Computed values

Task: estimate the r2SCAN meta-GGA result for off-center Zr on the Al site in CuAl2 (copper dialuminide) [I4/mcm] (remark: a host atom left its site as it relaxed).
Answer: relaxation volume (192-site supercell) 8.1 Å³, distance from the defect atom to the nearest Al atom 2.79 Å and displacement of the Zr defect atom from the center of its site 0.69 Å

Task: estimate the HSE06 hybrid DFT result for an iridium dopant on a zirconium site in monoclinic zirconium(IV) oxide [P2_1/c] (in its lowest form at each charge) (remark: the spin is unsure; not checked against measurements).
Answer: relaxation volume (charge +1, Fermi level at the valence band top) -1.1 Å³ and relaxation volume (charge +1, Fermi level at the conduction band bottom) -1.7 Å³

Q: What does DD-r2SCAN give for C on Si's site next to O on C's site in 4H-SiC [P63mc] (in its lowest form at each charge) (remark: not checked against measurements)?
A: The relaxation volume (charge 0) is -7.8 Å³, the slope of the formation energy with tensile biaxial strain in the (001) plane (charge 0) is 129 meV/%, the slope of the formation energy with tensile strain under uniaxial stress along [100] (charge 0, minimum over orientations) is -14 meV/% and the slope of the formation energy with tensile strain under uniaxial stress along [100] (charge 0, maximum over orientations) is 182 meV/%.

Q: What does r2SCAN meta-GGA give for an aluminum antisite on the nickel site in NiAl (nickel monoaluminide) [Pm-3m]?
A: The relaxation volume (108-site supercell) is 6.6 Å³ and the Bader charge of the antisite Al atom is 0.00 e.